La₂Hf₂O₇ (lanthanum hafnium oxide) (C2/m) was studied in r2SCAN (remark: doubtful), where its harmonic mean of the directional hole effective masses equals 1.819 m0.